formula	symmetry	case	functional	remark	pre-logarithmic factor of the dislocation elastic energy [eV/Å]	volume change per unit dislocation length, average over the two different cores in the dipole [Å³/Å]
cubic Si	Fd-3m, cubic	vacancy-type Frank partial dislocation, Burgers vector 1/3⟨111⟩, line along ⟨110⟩, fault plane (111), lowest core structure found, dipole array with cores 16 Å apart	r²SCAN	not checked against measurements	0.439	2.8